Calculated properties

Crystal, Case, Method, Remark, Result
water-induced Si–O bond rupture facilitated by aqueous NH3 in the organosilicate low-k model compound Si(OSiH3)(CH3)2-OSiH3, "3 further explicit waters, etchant at 1 mol/L, associative path", ωB97M-V/SMD//B3LYP-D4, this method missed its lab check, gas-phase electronic energy component of the Gibbs free energy of activation at 25 °C 7.9 kJ mol⁻¹; contribution of implicit solvation to the free energy of activation at 25 °C 1.2 kJ mol⁻¹; ΔZPE term of the free-energy barrier ΔG‡ at 25 °C 15.5 kJ mol⁻¹; thermal enthalpy term ΔH‡_therm of the Gibbs energy of activation at 25 °C -5.0 kJ mol⁻¹; -TΔS term in the Gibbs free energy barrier at 25 °C 67.8 kJ mol⁻¹
"elementary step Ir(1,5-cyclooctadiene)(cyclopentadienyl)* → Ir(cyclo[CCH2CH2CHCHCH2CH2CH])(cyclopentadienyl)* + H* over Ir(211)", "cod: 1,5-cyclooctadiene", harmonic transition-state theory on optB88-vdW//rev-vdW-DF2, "the same calculation in rev-vdW-DF2 missed its lab check on barriers; the barrier may be far too high, as the path may not begin at the reactant's lowest pose", "log10 kb (s⁻¹ per site, unit coverages) at 300 °C -7.7"
"substrate-free Hf0.5Zr0.5O2 film 6 cation layers thick, cut parallel to the (100) plane of the non-polar Pbcn crystal", "indexed on a 4.9 × 5.7 × 5.2 Å cell, Hf and Zr in alternate planes, at -3% biaxial strain, bare", r2SCAN+rVV10, not checked against measurements; it may have no barrier to the lower form; only metastable, "out-of-plane distance between metal-ion layers 1 and 2, numbered from the termination with the higher vacuum level 2.709 angstrom; out-of-plane distance between metal-ion layers 2 and 3, numbered from the termination with the higher vacuum level 2.523 angstrom; out-of-plane distance between metal-ion layers 3 and 4, numbered from the termination with the higher vacuum level 2.528 angstrom; out-of-plane distance between metal-ion layers 4 and 5, numbered from the termination with the higher vacuum level 2.634 angstrom; out-of-plane distance between metal-ion layers 5 and 6, numbered from the termination with the higher vacuum level 2.224 angstrom"
the reaction H2O2* → 2 OH* on Rh(111) precovered with 9.9 CO per nm², 1.01 nm² cell, RPBE//rev-vdW-DF2, the clean surface's value is doubtful, ΔETS relative to the clean surface (gas-phase reference for both) 0.63 eV
"NH2/NH-terminated β-Si3N4(0001) (6.0 NH2 nm⁻², 6.0 NH nm⁻²)", "band of the C-C stretch of CH3 bonded to C (mixed with the skeletal bend at C bonded to three C and Hf; one mode per cell) at the reacting site after the step N-H* + Hf(MeCp)2Me(OMe) → N-Hf(MeCp)2(OMe)* + CH4, 1.5 nm² cell", rev-vdW-DF2, not checked against measurements; the product may have lower forms, per-cell infrared absorption intensity for light polarized normal to the surface 0.4 km/mol
"iPr-amd ligand loss from adsorbed Al(iPr-amd)(CH3)2, giving Al(CH3)2* + iPr-amd* on Al-terminated NiAl(100)", "iPr-amd: N,N'-diisopropylacetamidinate", optB88-vdW//rev-vdW-DF2, the same calculation in rev-vdW-DF2 missed its lab check, "intrinsic activation energy of the surface step, from the adsorbed reactant 0.59 eV; transition-state energy referenced to the vapour-phase reactant -1.75 eV"
In2O3 (Ia-3) doped with selenium to 9.5×10²⁰ cm⁻³ (3.12% of the indium sites), "periodic array of neutral dopants, site beside 6 O, at the undoped r2SCAN lattice, site symmetry 1, no spin-orbit coupling", TASK on r2SCAN geometries, "not checked against measurements; another form is close in energy, and other methods may prefer it", "computed Ē_IB − E_VBM of the lowest in-gap impurity band 0.09 eV; computed bottom of the lowest-lying impurity band within the bandgap, relative to the VBM 0.07 eV; computed E_top − E_VBM of the lowest in-gap impurity band 0.10 eV; filling of the lowest impurity band in the gap 100 %; localisation on the Se atom of the lowest in-gap impurity band 0.0 %; share of the lowest impurity band in the gap residing on Se's neighboring atoms 23 %"
the reaction Al(acac)(CH3)2* → Al(CH3)2* + acac* on Al/Ru-terminated RuAl(110), acac: acetylacetonate, harmonic transition-state theory on RPBE//rev-vdW-DF2, -, "log10 of the forward rate constant in s⁻¹ at 200 °C 1.4; log10 of the forward rate constant in s⁻¹ at 300 °C 3.5; log10 of the forward rate constant in s⁻¹ at 400 °C 5.0; log10 kb (s⁻¹ per site, unit coverages) at 300 °C 6.1; log10 of the reactive sticking coefficient at 300 °C -17.6"
OH-terminated β-Ga2O3(010) with 5.8 terminal OH/nm² plus 5.8 bridging OH/nm², "reaction O-H* + Zr(NMe2)4 → O-Zr(NMe2)3* + HNMe2 (first ligand exchange), 1.37 nm² cell", r2SCAN+rVV10, "this method missed its lab check on barriers; a barrierless path may exist; a surface atom is also pulled from its site; other bonds change too; the path ends above the lowest product, and the step's own rise may be far lower", effective energy barrier including the desorption step (largest climb from any state to any later state) 0.97 eV
the gas-phase ion-pair formation e⁻ + InCl2(NMe2) → InCl2⁻ + NMe2⁺ (rearranged) + e⁻, -, CCSD(T)//ωB97X-D3(BJ), not checked against measurements, thermodynamic threshold energy at 0 K 4.86 eV
SiO2/GaN (polar faces), O atom (bonded to 2 Si at 1.56 to 1.66 Å with an angle of 168°; 2.4 Å from the defect's centre; 3.2 Å into the amorphous SiO2 from the interface at the Ga face (0001) of GaN) at an O vacancy (charge +2; 2.5 Å into the amorphous SiO2 from the interface at the Ga face (0001) of GaN) in a stack, HSE06 ΔSCF, atoms' shifts narrowly missed their lab check; one small model of the interface; a bond of the stack has broken; this charge may be bound only by the small cell, O 1s binding energy shift relative to the average inside the defect-free amorphous SiO2 2.13 eV
reaction acac* → CH3CCHC(CH3)O* + O* on Al-terminated Ni2Al3(10-11), acac: acetylacetonate, optB88-vdW//rev-vdW-DF2, not checked against measurements, reaction energy with each species adsorbed separately -1.25 eV
"thermal ALD of NiSi on Ni/Si-terminated NiSi(010) (axes b < a < c) from Ni(CH2CHCH2)2, then Si3H8", "doses: 10 Pa for 2 s then 100 Pa for 10 s, with 5 s purges", a mean-field microkinetic model on rev-vdW-DF2 (worse than guessing on published processes), "this model missed its lab check; growth from the precursor alone may be false; the precursor already loosens a ligand as it lands; the model has no sink for the precursor's carbon, so any that stays limits growth; saturation is unsure, as dense layers rebuild the surface; no growth of NiSi, with solid C favoured; that may be false, as this functional puts deposition too far uphill; a gap in growth may be false, as a full layer can jam in the model", net number of Ni atoms deposited per unit area per cycle at 100 °C 0.0078 atoms/nm²; net number of Si atoms deposited per unit area per cycle at 100 °C 0.00 atoms/nm²
subsurface interstitial Cl under the Mo/Si-terminated tetragonal MoSi2(110) surface, "1.9 Cl atoms/nm², most stable site 2.15 to 4.3 Å deep", rev-vdW-DF2, "metastable, as a structure with a displaced host atom lies over 1 eV lower", Cl z-coordinate relative to the top atoms of the clean slab (positive towards vacuum) -3.38 angstrom; Cl–Mo nearest-neighbour distance 2.20 angstrom; Cl–Si nearest-neighbour distance 2.21 angstrom; Bader effective charge of Cl -1.05 e
isolated Ta adatom on Mo(110) under 1.5% biaxial tensile strain, -, r2SCAN+rVV10, not checked against measurements, activation energy for adatom hopping along the easiest direction 0.558 eV
bare m-ZrO2(-111) surface, "reacted MeSH (split into CH3S (on Zr) and H (on O)), coverage 0.75 per nm²", r2SCAN on r2SCAN+rVV10 geometries, other products may be lower, vacuum level with the adsorbate relative to that of the adsorbate-free surface -0.24 eV
"H3PO4-mediated aqueous cleavage of the Si-O bond, deposited-SiO2 cluster model Si(OH)3-OCH3", "3 further explicit waters, etchant at 1 mol/L, associative path", ωB97M-V/SMD//B3LYP-D4, this method missed its lab check, electronic energy of the pre-reaction complex with respect to the separated reactants -57.0 kJ mol⁻¹; electronic energy of TS1 (Si–O bond formation) relative to the isolated reactants -18.5 kJ mol⁻¹; electronic energy of the first intermediate (adduct) relative to the separated reactants -19.0 kJ mol⁻¹; electronic energy of the second transition state (hydrogen transfer) with respect to the isolated reactants -1.8 kJ mol⁻¹; electronic energy of the second intermediate (adduct) relative to the isolated reactants -31.6 kJ mol⁻¹; ΔEel of the Si–O bond-breaking transition state TS3 vs. separated reactants -27.0 kJ mol⁻¹
isolated Mg adatom on clean Ta-terminated θ-TaN(0001), unreacted with the surface, r2SCAN+rVV10, this method missed its lab check; the program warned about an electronic state; the slab's magnetism may be an artefact, "atomic binding energy to the surface, referenced to the atom in vacuum (positive if bound) 2.64 eV"
MgZnO2 (Pmc21) with Sn on 12.5% of the Mg sites (2.6×10²¹ cm⁻³), "ordered alloy, periodic array of neutral dopants, at the undoped r2SCAN lattice, no spin-orbit coupling", TASK on r2SCAN geometries, not checked against measurements; the host is distorted throughout the cell; one dopant per cell can't show mixed charge states, host-band free-carrier count per dopant 0.00
N on Si's site near the interface of pseudomorphic Si0.75Ge0.25 on Si(001), "2.4 Å into the Si from interface 1, at a site bonded to 4 Si", HSE, one site in one model; this method missed its lab check, "Et − Ev (0/-1), Si 0.88 eV; trap depth below the Si conduction band, 0/-1 transition 0.24 eV"
the gas-phase ion-pair formation e⁻ + Pd(OH)(hfac) → Pd(OH)⁺ + hfac⁻ + e⁻, hfac: hexafluoroacetylacetonato, r2SCAN-D4//ωB97X-D3(BJ), not checked against measurements, thermodynamic threshold energy at 0 K 8.11 eV
"indium zinc oxide (amorphous, 5 In per 1 Zn)", "In atom (bonded to 5 O and 1 H; to 6 O without the defect; 2.32 Å from the defect) at an O vacancy holding two H (charge 0; as two H on metals; the missing O was bonded to 3 In; nearest metals In at 2.0 Å, In at 2.3 Å, In at 2.5 Å, Zn at 2.9 Å and In at 3.4 Å)", HSE06 on r2SCAN geometries, "such values missed their lab check, which had only other elements; a learned potential made the glass", ¹¹⁵In NMR quadrupolar coupling parameter C_Q -318 MHz
"indium gallium oxide (amorphous, 2 In per 1 Ga)", "O atom (bonded to 3 In; 2.95 Å from the defect) at an O vacancy holding two H (charge 0; as two H on metals; the missing O was bonded to 1 In and 2 Ga; nearest metals Ga at 2.0 Å, Ga at 2.1 Å, In at 2.4 Å, In at 2.9 Å and Ga at 3.6 Å)", HSE06 on r2SCAN geometries, such values missed their lab check; a learned potential made the glass, ¹⁷O C_Q 4.82 MHz
Al in place of Hf at the 180° domain wall on (010) in polar orthorhombic (Pca21) HfO2, "with the tetragonal pattern kept and the polar layers in register, at -1% biaxial strain across the polar axis, charge -1, defect at (0, 0, 0) of the non-polar parent's cell, one defect per 53 Å² of wall", PBEsol on r2SCAN+rVV10 geometries, "not checked against measurements; uncorrected for its images' field, which can attract the wall", magnitude of ΔE between the domains on either side of the wall 0.000 eV